Calculations on a bilayer of α-In2Se3-type In2S3 (fourfold side down) on α-In2Se3-type In2S3 (fourfold side up) sliding from AcBbA BcCaB to AcBbA CaAbC stacking (at -2% biaxial strain, sites lettered from the bottom, anions in capitals) with optB86b-vdW (remark: the same calculation in r2SCAN+rVV10 missed its lab check; a layer's own planes slip at some shifts, so it may keep its form only by symmetry) yield a shear DW width (FK model) of 3.63 nm.